Simulation summary

La₂PdPt₃Ga₂ (P3m1, #156) was studied in r²SCAN, where its plasma frequency equals 4.62 eV, its root-mean-square Fermi velocity equals 6.22 ×10⁵ m/s, its resistivity–mean free path product (ρλ) equals 15.4 ×10⁻¹⁶ Ω m², its smallest intraband plasma frequency equals 3.70 eV, its highest plasma frequency ω_p in any direction equals 5.02 eV and its resistivity–mean free path product along the best axis equals 13.3 ×10⁻¹⁶ Ω m².